When monoclinic AuPd6SbSr2 (space group C2/m) is calculated with DFT-r2SCAN, the ε_2^inter(3 eV) is 9.6 and the ε_2^inter(5 eV) is 3.7.
We ran DFT-r2SCAN on monoclinic Na2Sn4Sr (space group C2/c) and found that its ε_2^inter(3 eV) is 16 and its ε_2^inter(5 eV) is 5.3.
We ran DFT-r2SCAN on orthorhombic CaPd3Sn (space group Cmcm) and found that its ε_2^inter(3 eV) is 8.7 and its ε_2^inter(5 eV) is 5.6.
We ran DFT-r2SCAN on rhombohedral AuBi2Pd3Sb6 (space group R-3) and found that its ε_2^inter(0.5 eV) is 54, its ε_2^inter(0.75 eV) is 36, its ε_2^inter(1 eV) is 48, its ε_2^inter(1.25 eV) is 47, its ε_2^inter(1.5 eV) is 43 and its ε_2^inter(2 eV) is 33.
We ran r2SCAN+rVV10 on trigonal AgAu2Cl9K3 (space group P-3m1) and found that its ε_2^inter(3 eV) is 0.46 and its ε_2^inter(5 eV) is 2.3.
We ran DFT-r2SCAN on MAX-phase CGeHf2 and found that its ε_2^inter(0.5 eV) is 36, its ε_2^inter(0.75 eV) is 22, its ε_2^inter(1 eV) is 17, its ε_2^inter(1.25 eV) is 17, its ε_2^inter(1.5 eV) is 17 and its ε_2^inter(2 eV) is 20.
When tetragonal Pd3SiY (space group P4mm) is calculated with DFT-r2SCAN, the ε_2^inter(0.5 eV) is 38, the ε_2^inter(0.75 eV) is 51, the ε_2^inter(1 eV) is 38, the ε_2^inter(1.25 eV) is 29, the ε_2^inter(1.5 eV) is 24 and the ε_2^inter(2 eV) is 13.
We ran DFT-r2SCAN on Sr3In2Sn4 (space group C2/m) and found that its ε_2^inter(3 eV) is 18 and its ε_2^inter(5 eV) is 4.9.